DFT results

| Crystal | Case | Functional | Remark | ΔE_ads for the molecularly adsorbed state (negative = stable) [eV] |
|---|---|---|---|---|
| clean (110) surface of tungsten | TaCl5 adsorbed on a full inhibitor layer of (dimethylamino)trimethylsilane (bound by SiMe3(NMe2) → SiC5H14N* + ½ H2; 2.0 per nm²), slab cell with a surface area of 1.48 nm² | rev-vdW-DF2//r²SCAN+rVV10 | not checked against measurements; it binds more strongly between the inhibitors | -0.59 |
| TiN (100), bare | tricarbonyl(trimethylenemethane)ruthenium adsorbed on a full inhibitor layer of butylamine (bound by BuNH2 → C4H10N* + ½ H2; 5.6 per nm²), less one molecule per cell,, slab cell with a surface area of 1.78 nm² | r²SCAN+rVV10 | not checked against measurements; its electronic state is in doubt | -0.76 |
| amorphous Si3N4 with 4.3 NH2 and 4.3 NH per 100 Å² of surface | MoO2Cl2 adsorbed on a full inhibitor layer of dichlorodimethylsilane (bound by SiMe2Cl2 + H* → SiC2H6Cl* + HCl; 2.6 per nm²), slab cell with a surface area of 1.16 nm² | rev-vdW-DF2//r²SCAN+rVV10 | not checked against measurements; one patch of a glass that a learned potential made; the slab has a lower form | -0.55 |
| a-SiO2 with an OH site density of 4.1 sites/nm² | trimethylaluminium adsorbed on a full inhibitor layer of acetic acid (bound by AcOH + OH* → C2H3O2* + H2O; 3.4 per nm²), less one molecule per cell,, slab cell with a surface area of 1.45 nm² | optB88-vdW//r²SCAN+rVV10 | not checked against measurements; one patch of a glass that a learned potential made; the slab has a lower form | -1.13 |
| a-HfO2 with an OH site density of 6.7 sites/nm² | tetrakis(dimethylamido)hafnium adsorbed on a full inhibitor layer of (dimethylamino)trimethylsilane (bound by SiMe3(NMe2) + H* → SiC3H9* + C2H7N; 2.5 per nm²), slab cell with a surface area of 1.19 nm² | HSE06-D3(BJ)//r²SCAN+rVV10 | not checked against measurements; one patch of a glass that a learned potential made | -1.06 |
| bare Ru(0001) | tetrakis(dimethylamido)hafnium adsorbed on a full inhibitor layer of 3-hexyne (bound by hexyne → C6H9* + ½ H2; 3.2 per nm²), 1.57 nm² cell | rev-vdW-DF2//r²SCAN+rVV10 | not checked against measurements | -0.74 |
| clean (110) surface of molybdenum | tetrakis(tert-butoxo)hafnium adsorbed, slab cell with a surface area of 1.54 nm² | rev-vdW-DF2//r²SCAN+rVV10 | this method missed its lab check on desorption | -2.60 |
| a-Al2O3 with an OH site density of 7.2 sites/nm² | WCl5 adsorbed, slab cell with a surface area of 1.11 nm² | ωB97M-V//r²SCAN+rVV10 | not checked against measurements; includes a surface proton's move; one patch of a glass that a learned potential made; the adsorbed molecule has a nearly broken bond; the slab has a lower form | -2.35 |